Simulation summary

The (001) facet of Sb1 Sc1 Se3 (P21/m, No. 11) (Se termination above Se and Sb) was studied in r2SCAN+rVV10, where its outer atoms move out from slab middle (Se) equals 0.01 Å.
Within DFT-r2SCAN, the (110) surface of beta-Li3TaO4 (C2/c) (ending in Li2O2 over Li) is found to have an outer atoms move out from slab middle (O) of 0.00 Å.
Within DFT-r2SCAN, the (101) facet of stannite-type copper zinc germanium sulfide (a half-occupied layer of Zn termination above S) is found to have an outer atoms move out from slab middle (Zn) of -1.18 Å.
The (10-11) facet of Rh4 Sc3 Zn1 (R-3m, No. 166) (a half-occupied layer of Zn termination above Rh) was studied in DFT-r2SCAN, where its outer atoms move out from slab middle (Zn) equals -0.21 Å.